low-density amorphous InGaZnO4 (5.53 g/cm³), In atom (with a share of the trapped electrons; neighbours O at 2.13, 2.15, 2.19 and 2.35 Å; nearest metal In at 3.10 Å; 1.92 Å from the defect) at an O vacancy (charge 0; the missing O was bonded to 2 In and 2 Zn; nearest metals In at 1.6 Å, In at 1.9 Å, Zn at 2.4 Å, Zn at 3.1 Å and Ga at 3.6 Å); r2SCAN ΔSCF (remark: not checked against measurements; a learned potential made the glass); core-level In 3d binding-energy shift (relative to its element's mean in the defect-free film) -0.20 eV